{"compound": "CrRh6Ir2", "space_group": "C2/m, monoclinic", "method": "r2SCAN meta-GGA", "E_form [eV/atom]": -0.1}
{"compound": "Ti6WZn5", "space_group": "Cmmm, orthorhombic", "method": "r2SCAN meta-GGA", "E_form [eV/atom]": -0.2}
{"compound": "LaYMg", "space_group": "I4mm, tetragonal", "method": "r2SCAN meta-GGA", "E_form [eV/atom]": -0.1}
{"compound": "SrHf4S8", "space_group": "C2/m, monoclinic", "method": "r2SCAN+rVV10", "E_form [eV/atom]": -1.9}
{"compound": "Ca8P5Se", "space_group": "I-4", "method": "r2SCAN meta-GGA", "E_form [eV/atom]": -1.4}
{"compound": "Sc3Rh3Ge2As", "space_group": "P-62m, hexagonal", "method": "r2SCAN meta-GGA", "E_form [eV/atom]": -1.1}
{"compound": "Hg3HfSe2Cl6", "space_group": "P-3m1, trigonal", "method": "r2SCAN+rVV10", "E_form [eV/atom]": -1.3}
{"compound": "Y3FeNi8", "space_group": "R-3m, rhombohedral", "method": "r2SCAN meta-GGA", "E_form [eV/atom]": -0.3}
{"compound": "ThTiAsO", "space_group": "P4/nmm", "method": "r2SCAN meta-GGA", "E_form [eV/atom]": -2.3}
{"compound": "NiSnTe", "space_group": "Pca21, orthorhombic", "method": "r2SCAN meta-GGA", "E_form [eV/atom]": -0.2}
{"compound": "Cu2ICl", "space_group": "I-42d", "method": "r2SCAN meta-GGA", "E_form [eV/atom]": -0.4}
{"compound": "NaAcO2", "space_group": "I41/amd", "method": "r2SCAN meta-GGA", "E_form [eV/atom]": -2.8}
{"compound": "KPbPu2Cl8", "space_group": "P2/m", "method": "r2SCAN+U", "E_form [eV/atom]": -2.1}
{"compound": "K2CuTe2", "space_group": "C2/m, monoclinic", "method": "r2SCAN+rVV10", "E_form [eV/atom]": -0.8}
{"compound": "CoFeP4O12", "space_group": "C2/c", "method": "r2SCAN+U", "E_form [eV/atom]": -2.3}
{"compound": "TaV5Cr6", "space_group": "Cmmm", "method": "r2SCAN meta-GGA", "E_form [eV/atom]": 0.1}
{"compound": "Sc2AlN", "space_group": "C2/c, monoclinic", "method": "r2SCAN meta-GGA", "E_form [eV/atom]": -1.2}
{"compound": "Ca2Ir2InAl3", "space_group": "Cm", "method": "r2SCAN meta-GGA", "E_form [eV/atom]": -0.7}
{"compound": "IrGeAs", "space_group": "P21/c, monoclinic", "method": "r2SCAN meta-GGA", "E_form [eV/atom]": -0.4}
{"compound": "Y11Ni4Zn9", "space_group": "Cmmm", "method": "r2SCAN meta-GGA", "E_form [eV/atom]": -0.4}
{"compound": "C17H15NO4", "space_group": "P1, triclinic", "method": "r2SCAN+rVV10", "E_form [eV/atom]": -0.1}
{"compound": "Cs2AmCl8", "space_group": "C2/m, monoclinic", "method": "r2SCAN+rVV10", "E_form [eV/atom]": -1.8}
{"compound": "MgMn5Se6", "space_group": "C2/m", "method": "r2SCAN meta-GGA", "E_form [eV/atom]": -1.0}
{"compound": "MoNi7", "space_group": "P-6m2, hexagonal", "method": "r2SCAN meta-GGA", "E_form [eV/atom]": 0.1}